Simulation summary

## RuAl(110) (clean surface), Cr atom (bonded to 6 C, and to 2 Al of the surface) of intact adsorbed Cr(CO)6, coverage 1.00 per nm²
r2SCAN ΔSCF on r2SCAN+rVV10 geometries results
remark: its lab check passed, but had no case like this; its calibration, in a metal, may not carry over; at best metastable, as a reacted form is lower; less sure for a transition metal in a compound
Fermi-referenced Cr 2p3/2 XPS binding energy calibrated to a single measured peak: 573.96 eV